{"formula": "NbMo₃Te₈", "sg": "Pm", "xc": "LDA", "density of states within about 0.4 eV of the Fermi level [states/eV per atom]": 0.355}
{"formula": "NbSnS₄", "sg": "P3m1", "case": "point defect Fe_Nb, 1 in 4", "xc": "PBE", "remark": "doubtful: it includes the strain energy of another functional's geometry", "substitution energy [eV]": 2.3}
{"formula": "In", "sg": "I4/mmm", "case": "(101) surface, 12.9 Å film", "xc": "PBEsol", "work function [eV]": 3.8, "experiment": "In (I4/mmm): work function = 4.09 eV (polycrystal, photoelectric effect)"}
{"formula": "TiSiO₄ (titanium orthosilicate)", "sg": "Cmmm", "case": "(010) surface, 9.5 Å film", "xc": "PBE", "ionization potential [eV]": 7.4}
{"formula": "VSnO4", "sg": "Cmmm", "case": "(100) surface, 6.5 Å film", "xc": "PBEsol", "largest spin moment on one atom [μB]": 1.014}
{"formula": "Hf₂ZrS₆", "sg": "C2/m", "xc": "MACE-MPA-0+D3(BJ) (machine-learned potential)", "lowest optical phonon at the zone centre (negative if imaginary) [cm⁻¹]": 49.12}
{"formula": "Y₂Sc₃GaN₆", "sg": "P3m1", "case": "point defect Ba_Y (site 2 of 2), 1 in 8", "xc": "r2SCAN", "remark": "doubtful: it includes the strain energy of another functional's geometry", "substitution energy [eV]": 6.6}
{"formula": "ScN (scandium nitride)", "case": "slab cut parallel to the (001) plane, about 11 Å thick, with Ti for the outermost Sc", "xc": "PBEsol", "work function [eV]": 3.1}
{"formula": "Li₄As₃PSe₈", "sg": "Cm", "xc": "PBEsol", "density [g/cm³]": 4.689, "mean distance to the nearest neighbour [Å]": 2.447, "lattice constant a [Å]": 13.12, "lattice constant b [Å]": 7.647, "lattice constant c [Å]": 7.641, "β of the conventional cell [°]": 122.3}
{"formula": "(010) CoNiSi₂ surface", "sg": "Pmc2₁", "case": "11.5 Å film", "xc": "SevenNet-0 (machine-learned potential)", "surface energy [J/m²]": 2.7}
{"formula": "Cd2InVAs4", "sg": "I-4", "case": "Tl substituting for Cd (site 2 of 2), 1 in 8", "xc": "PBEsol", "remark": "doubtful: the moment doesn't fit the electron count, so bands are partly filled on this k-mesh", "net spin moment of the cell [μB]": 0.704, "largest spin moment on one atom [μB]": 0.278}
{"formula": "Zn₅SeTe₄", "sg": "R3m", "case": "point defect Au_Zn (site 1 of 5), 1 in 20", "xc": "PBEsol", "lattice constant a [Å]": 4.226, "lattice constant c [Å]": 52.06, "mean distance from the doped site to its 4 nearest neighbours [Å]": 2.672, "change in volume per atom [%]": 0.176}